DFT results

LaRhIr2B2 (Cmmm)
functional: DFT-r2SCAN
450 nm reflectance: 44 %
550 nm reflectance: 50 %
633 nm reflectance: 56 %
650 nm reflectance: 56 %

Y<sub>4</sub>GaCBi (Cmcm)
functional: DFT-r2SCAN
450 nm reflectance: 40 %
550 nm reflectance: 40 %
633 nm reflectance: 45 %
650 nm reflectance: 45 %

Sc3PdZn8 (R3m)
functional: DFT-r2SCAN
450 nm reflectance: 47 %
550 nm reflectance: 55 %
633 nm reflectance: 60 %
650 nm reflectance: 61 %

RuRhIn2 (P4/mmm)
functional: DFT-r2SCAN
450 nm reflectance: 43 %
550 nm reflectance: 47 %
633 nm reflectance: 49 %
650 nm reflectance: 51 %

NaRh<sub>2</sub>O<sub>4</sub> (Pnma)
functional: DFT-r2SCAN
450 nm reflectance: 30 %
550 nm reflectance: 26 %
633 nm reflectance: 22 %
650 nm reflectance: 21 %

MgPd<sub>2</sub>Al<sub>5</sub> (Immm)
functional: DFT-r2SCAN
450 nm reflectance: 63 %
550 nm reflectance: 61 %
633 nm reflectance: 61 %
650 nm reflectance: 61 %

TiNbNi<sub>6</sub> (P-6m2)
functional: DFT-r2SCAN
450 nm reflectance: 66 %
550 nm reflectance: 66 %
633 nm reflectance: 63 %
650 nm reflectance: 63 %

Mn2Cm2O7 (Fd-3m)
functional: r2SCAN+U
450 nm reflectance: 24 %
550 nm reflectance: 23 %
633 nm reflectance: 24 %
650 nm reflectance: 25 %

Ca<sub>2</sub>Pt<sub>3</sub>InGa<sub>4</sub> (P-4m2)
functional: DFT-r2SCAN
450 nm reflectance: 52 %
550 nm reflectance: 61 %
633 nm reflectance: 68 %
650 nm reflectance: 68 %

Sc<sub>5</sub>RhZn<sub>4</sub> (P4/mmm)
functional: DFT-r2SCAN
450 nm reflectance: 43 %
550 nm reflectance: 46 %
633 nm reflectance: 49 %
650 nm reflectance: 50 %

Ag<sub>3</sub>Zn<sub>2</sub>Al<sub>3</sub> (P-1)
functional: DFT-r2SCAN
450 nm reflectance: 73 %
550 nm reflectance: 81 %
633 nm reflectance: 82 %
650 nm reflectance: 82 %

NbRh<sub>4</sub>Ga<sub>3</sub> (Pmma)
functional: DFT-r2SCAN
450 nm reflectance: 47 %
550 nm reflectance: 47 %
633 nm reflectance: 49 %
650 nm reflectance: 49 %

Sr<sub>4</sub>Ir<sub>2</sub>Ga<sub>3</sub> (C2/m)
functional: DFT-r2SCAN
450 nm reflectance: 41 %
550 nm reflectance: 46 %
633 nm reflectance: 52 %
650 nm reflectance: 53 %

TiTa<sub>5</sub>C<sub>3</sub> (C2/m)
functional: DFT-r2SCAN
450 nm reflectance: 48 %
550 nm reflectance: 48 %
633 nm reflectance: 49 %
650 nm reflectance: 49 %

Fe<sub>2</sub>MnAl (P4/mmm)
functional: DFT-r2SCAN
450 nm reflectance: 54 %
550 nm reflectance: 58 %
633 nm reflectance: 61 %
650 nm reflectance: 61 %

Mg<sub>3</sub>Cu<sub>5</sub> (P4/mmm)
functional: DFT-r2SCAN
450 nm reflectance: 70 %
550 nm reflectance: 60 %
633 nm reflectance: 79 %
650 nm reflectance: 82 %

Zr<sub>2</sub>RhPd<sub>5</sub> (Pbam)
functional: DFT-r2SCAN
450 nm reflectance: 64 %
550 nm reflectance: 61 %
633 nm reflectance: 60 %
650 nm reflectance: 60 %

Mg<sub>7</sub>InGa<sub>5</sub> (Imm2)
functional: DFT-r2SCAN
450 nm reflectance: 83 %
550 nm reflectance: 83 %
633 nm reflectance: 84 %
650 nm reflectance: 85 %

Ba2CuAu3Sb4 (P-4m2)
functional: r2SCAN+rVV10
450 nm reflectance: 49 %
550 nm reflectance: 46 %
633 nm reflectance: 45 %
650 nm reflectance: 44 %

Y<sub>8</sub>CAs<sub>3</sub>S<sub>3</sub> (R-3m)
functional: DFT-r2SCAN
450 nm reflectance: 28 %
550 nm reflectance: 25 %
633 nm reflectance: 18 %
650 nm reflectance: 17 %

Sc<sub>3</sub>NbRu<sub>4</sub> (I4/mmm)
functional: DFT-r2SCAN
450 nm reflectance: 50 %
550 nm reflectance: 51 %
633 nm reflectance: 54 %
650 nm reflectance: 54 %

YPd<sub>7</sub>Te<sub>2</sub> (I4/mmm)
functional: DFT-r2SCAN
450 nm reflectance: 49 %
550 nm reflectance: 55 %
633 nm reflectance: 54 %
650 nm reflectance: 55 %

MgAgAu<sub>2</sub> (Fm-3m)
functional: DFT-r2SCAN
450 nm reflectance: 83 %
550 nm reflectance: 82 %
633 nm reflectance: 83 %
650 nm reflectance: 84 %

La<sub>3</sub>As<sub>2</sub>Te (Immm)
functional: r2SCAN+rVV10
450 nm reflectance: 30 %
550 nm reflectance: 32 %
633 nm reflectance: 31 %
650 nm reflectance: 30 %